Computed values

Q: What does isotropic Eliashberg theory in PBEsol give for cubic BaIrAs (space group #198)?
A: The superconducting critical temperature Tc from the isotropic Eliashberg equations is 0.0 K.

Q: What does isotropic Eliashberg theory in PBEsol give for trigonal Sc3Zr2S4 (space group #164)?
A: The superconducting critical temperature Tc from the isotropic Eliashberg equations is 3.0 K.

When WC (B1, Fm-3m) is measured, the superconducting temperature is 10 K (composition approximate).
Q: What does isotropic Eliashberg theory in PBEsol give for hexagonal tungsten carbide?
A: The superconducting critical temperature Tc from the isotropic Eliashberg equations is 0.0 K.

Q: What does isotropic Eliashberg theory in PBEsol give for hexagonal La2In2Te (space group #194)?
A: The superconducting critical temperature Tc from the isotropic Eliashberg equations is 0.0 K.

Q: What does isotropic Eliashberg theory in PBEsol give for B2 MgAu?
A: The superconducting critical temperature Tc from the isotropic Eliashberg equations is 0.0 K.

Q: What does isotropic Eliashberg theory in PBEsol give for NiAs-type TiAs (space group P63/mmc)?
A: The superconducting critical temperature Tc from the isotropic Eliashberg equations is 0.0 K.

Q: What does isotropic Eliashberg theory in PBEsol give for cubic Ti2MoIr (space group #225)?
A: The superconducting critical temperature Tc from the isotropic Eliashberg equations is 1.8 K.

Task: estimate the isotropic Eliashberg theory in PBEsol result for CaRhSi2 (space group Cmcm).
Answer: superconducting critical temperature Tc from the isotropic Eliashberg equations 4.2 K

As measured, YTe (Fm-3m) has a superconducting temperature of 1.02 K.
Task: estimate the isotropic Eliashberg theory in PBEsol result for hexagonal yttrium monotelluride (space group #194).
Answer: superconducting critical temperature Tc from the isotropic Eliashberg equations 0.2 K

Q: What does isotropic Eliashberg theory in PBEsol give for NaTl2Sn (space group I4/mmm)?
A: The superconducting critical temperature Tc from the isotropic Eliashberg equations is 2.5 K.

Q: What does isotropic Eliashberg theory in PBEsol give for trigonal Li3IrAl2 (space group #164)?
A: The superconducting critical temperature Tc from the isotropic Eliashberg equations is 1.7 K.

Task: estimate the isotropic Eliashberg theory in PBEsol result for rock-salt yttrium bismuthide.
Answer: superconducting critical temperature Tc from the isotropic Eliashberg equations 0.0 K

Q: What does isotropic Eliashberg theory in PBEsol give for orthorhombic MgAl2 (space group #71)?
A: The superconducting critical temperature Tc from the isotropic Eliashberg equations is 1.3 K.

Q: What does isotropic Eliashberg theory in PBEsol give for trigonal PdPtPo2 (space group #164)?
A: The superconducting critical temperature Tc from the isotropic Eliashberg equations is 1.1 K.

Q: What does isotropic Eliashberg theory in PBEsol give for hexagonal LaRh6Si4 (space group #187)?
A: The superconducting critical temperature Tc from the isotropic Eliashberg equations is 0.0 K.

Q: What does isotropic Eliashberg theory in PBEsol give for hexagonal Sc2ReTc3 (space group #194)?
A: The superconducting critical temperature Tc from the isotropic Eliashberg equations is 13.0 K.

Task: estimate the isotropic Eliashberg theory in PBEsol result for cubic SrTl (space group #221).
Answer: superconducting critical temperature Tc from the isotropic Eliashberg equations 0.9 K

Task: estimate the isotropic Eliashberg theory in PBEsol result for tetragonal MgTlIn2 (space group #123).
Answer: superconducting critical temperature Tc from the isotropic Eliashberg equations 1.9 K

Q: What does isotropic Eliashberg theory in PBEsol give for Ca2Rh3P (space group R-3m)?
A: The superconducting critical temperature Tc from the isotropic Eliashberg equations is 1.5 K.